Simulation summary

compound & system & method & remark & result \\
\hline
attack of aqueous F⁻, accompanied by NH4⁺, on SiGe (modeled by the SiH(GeH3)(OH)-GeH3 cluster) with rupture of the Si–Ge bond & 1 M pre-complexed etchant, +3 explicit H2O, associative route & LC-ωPBE-D3(BJ)/SMD//B3LYP-D4 & this method missed its lab check; no saddle was found, so a constrained structure stands in for it & Gibbs energy of activation Δ‡G for TS1 measured from the isolated reactants (formation of the Si-F bond, 25 °C) 36.6 kJ/mol \\
insertion reaction SiH2I2 + SiF2 → SiHF2SiHI2 in the gas phase & - & PW6B95-D3(BJ)//ωB97X-D3(BJ) & - & ΔH of reaction at 298 K -125.4 kJ/mol \\
gallium zinc oxide (amorphous, 5 Ga per 1 Zn) & O atom (neighbours Ga at 1.85 Å (which has 4 O), Ga at 1.86 Å (3 O), Ga at 1.89 Å (4 O); 2.87 Å from the defect) at an O vacancy holding one H (charge 0; as H on metal; the missing O was bonded to 3 Ga; nearest metals Ga at 1.6 Å, Ga at 1.7 Å, Ga at 2.3 Å, Ga at 3.3 Å and Ga at 3.4 Å) & HSE06 on r2SCAN geometries & not checked against measurements; a learned potential made the glass; this form is never the stable one in HSE06 & ¹⁷O isotropic hyperfine coupling constant -49.0 MHz; ¹⁷O hyperfine principal value (smallest in magnitude) -43.8 MHz; intermediate-magnitude ¹⁷O A-tensor principal component -44.2 MHz; ¹⁷O hyperfine tensor eigenvalue of greatest magnitude -59.0 MHz \\
gaseous PbI2 & name: lead diiodide & binary-encounter-Bethe (BEB) theory on G0W0 levels//ωB97X-D3(BJ) & not checked against measurements; too low, as an outer core shell is left out & total ionisation cross section σ_ion for 70 eV electrons 15.8 Å²; total ionisation cross section σ_ion for 100 eV electrons 14.2 Å²; total ionisation cross section σ_ion for 200 eV electrons 9.97 Å²; total ionisation cross section σ_ion for 500 eV electrons 5.34 Å²; total ionisation cross section σ_ion for 1000 eV electrons 3.11 Å² \\